First-principles data

crystal & symmetry & theory & r.m.s. velocity on the Fermi surface [10⁵ m/s] & ħω_p,a [eV] & plasma frequency for light polarized along b [eV] & plasma frequency ω_p along c [eV] \\
\hline
ZrNi5 & P6_3mc, no. 186 & r2SCAN & 2.31 & 2.57 & 2.57 & 1.67 \\